Simulation summary

KMgP3O9 (space group No. 146) by r²SCAN => E_form -2.6 eV atom⁻¹
PbFe3Ti4O12 (space group Im-3) by r2SCAN+U => E_form -2.5 eV atom⁻¹
Sm2Zn7As7 (space group No. 160) by r²SCAN => E_form -0.6 eV atom⁻¹
Ca2(O2)3 (space group No. 167) by r²SCAN => E_form -1.5 eV atom⁻¹